r²SCAN predicts that a neutral Y-on-In antisite in LaY$_{2}$In$_{6}$ [P6/mmm] (27-atom cell) has a mean outward relaxation of the nearest neighbours around the defect of 0.059 Å and a largest atomic shift in the host crystal of 0.310 Å. r²SCAN predicts that a neutral C vacancy defect (next to 1 Ge and 3 Si) in Ge$_{5}$Si$_{5}$C$_{2}$ [P1] (24-atom cell) (remark: doubtful: a label or description may not fit the structure that was computed) has a mean outward relaxation of the nearest neighbours around the defect of -0.257 Å. r²SCAN predicts that a neutral Li-on-Rh antisite in Li$_{2}$CuRhO$_{4}$ [P2/m] (32-atom cell) has a mean outward relaxation of the nearest neighbours around the defect of 0.120 Å and a largest atomic shift in the host crystal of 0.321 Å. r²SCAN gives a neutral Ga-on-In antisite (site 2 of 2) in In$_{3}$GaAl$_{4}$N$_{8}$ [P$\bar{4}$] (32-atom cell) a mean outward relaxation of the nearest neighbours around the defect of -0.142 Å and a largest atomic shift in the host crystal of 0.144 Å.